First-principles data

We ran PBEsol (partly with r2SCAN force constants) + T-matrix and Boltzmann transport on tin-site indium in rutile O2Sn (defect charge -1, conc. 1E20 cm-3, temp. 300 K, relaxation-time approx., w/o free-carrier scattering) (remark: the same calculation in r2SCAN missed its lab check on dopants that give free carriers; the defect's scattering is probably a little low) and found that its phonon frequency (below which 50% of the heat is carried) is 2.9 THz and its phonon mean free path (below which 50% of the heat is carried) is 65 nm.

We ran RPBE at r2SCAN's lattice on silicon on the hafnium site in zircon-type HfO4Si (charge -1, C1 symmetry, atom: the defect's Si, with 3 O as neighbours) and found that its single-atom (Einstein) wavenumber (stiffest axis, with all other atoms held) is 344 cm-1.

When an ordered alloy with Si substituting for 1 of 2 Ge atoms in Ge [Fd-3m, no. 227] (charge-neutral GeSi cell with F-43m symmetry, sheared on the (111) plane in the [11-2] direction, remaining stresses relaxed to zero) is calculated with r2SCAN, the true shear stress (at 21% shear strain) is 7.34 GPa, the true shear stress (at 24.5% shear strain) is 7.61 GPa, the true shear stress (at 28% shear strain) is 7.79 GPa, the true shear stress (at 31.5% shear strain) is 8.02 GPa, the true shear stress (at 35% shear strain) is 7.93 GPa and the true shear stress (at 38.5% shear strain) is 7.61 GPa.

We ran PBEsol on HSE06 geometries on a pair made of a native carbon interstitial and silicon-site boron in 4H-CSi (4H polytype, charge 0, spin 1/2, on the hexagonal site of Si, about Cs symmetry, nucleus: C with 1 C at 1.52 Å and 3 Si at 1.86 to 1.99 Å, 1.52 Å from the atom with the most spin) and found that its isotropic ¹³C hyperfine coupling a is -14.9 MHz, its axial ¹³C hyperfine coupling b (A∥ = a + 2b) is 2.90 MHz and its net spin on the atom (in its Voronoi cell) is 0.036 electrons.